Simulation summary

Formula, Space group, Case, Method, Remark, Result
the gas-phase dissociation HfCl3(OCH2CF3) → HfCl3 + OCH2CF3, -, -, ωB97M-V//ωB97X-D3(BJ), not checked against measurements, bond dissociation energy D_0 5.37 eV
AlRh, Pm-3m, "Al randomly substituted for Rh, mean over directions with stationary atoms, defect-to-lattice-site ratio 11.8:100, or 24% of the rhodium positions", r2SCAN + Kubo-Greenwood on PBEsol geometries, "not checked against measurements; a cell changed shape, which a film might not allow", residual resistivity ρ0 98.9 μΩ-cm; residual resistivity per unit defect concentration 8.4 μΩ cm per % of sites